r2SCAN run on low-density non-crystalline InGaZnO₄ (mass density 5.24 g/cm³), O atom (bonded to 1 In, 1 Ga and 1 Zn; 2.91 Å from the defect) at interstitial H (charge -1; as H on metal; nearest metals Ga at 1.6 Å, Zn at 1.7 Å, In at 3.3 Å, Ga at 3.4 Å and In at 3.4 Å) (remark: such values missed their lab check; a learned potential made the glass; usually not the lowest form at this charge) finished: C_Q(¹⁷O) = 4.10 MHz, electric field gradient asymmetry parameter = 0.18